Calculated properties

| Formula | Space group | Case | Method | Remark | Result | experimental value |
|---|---|---|---|---|---|---|
| tetragonal BaAg3In4 | P4/mmm | neutral In-site vacancy, supercell size: 32 atoms | DFT-r2SCAN | - | avg. 1NN radial relaxation around the defect (+ outward, − inward) -0.007 Å; greatest distance moved by any host atom 0.108 Å | - |
| trigonal K2Pb2Ge2O7 | P-3 | substitutional Ba on the K site, 1 in every 6 substituted | DFT-HSE06 | - | calculated max. energy gap near EF 4.009 eV; calculated electronic gap between occupied and empty levels 0.000 eV | - |
| trigonal SrCa2Te3 | P-3m1 | - | PET-OMAD-S (machine-learned potential) | - | elastic tensor component C44 31.22 GPa; Poisson's ratio (Hill) 0.225; polycrystalline P-wave velocity 3.775 km/s; polycrystalline shear wave velocity 2.248 km/s; Debye temperature from elastic wave velocities 231.7 K | - |
| orthorhombic AgGaSTe | I2_12_12_1 | - | DFT-PBEsol | - | formation enthalpy -0.34 eV atom⁻¹ | - |
| Zn8S3Se5 | R3m | Cl substituting for S (site 2 of 3), 1 in 9 | DFT-r2SCAN | - | lattice parameter along the a axis 3.960 Å; lattice constant c 77.30 Å; average distance from the impurity site to the 4 nearest atoms 2.599 Å; volume change per atom 1.661 % | - |
| beta-PbO2 | P4_2/mnm | - | HSE12 | - | calculated max. energy gap near EF 0.267 eV; calculated electronic gap between occupied and empty levels 0.267 eV | optical gap 1.7 eV (β) |
| Co2WSi2 | I4/mmm | (100) surface, 7.0 Å film | HSE12s | doubtful: it includes the strain energy of another functional's geometry | surface energy γ 2.63 J/m2 | - |
| trigonal Ba2SH2 | P-3m1 | substitutional As on the S site, 1 in every 6 substituted | DFT-r2SCAN | - | total spin magnetic moment of the cell 1 μB | - |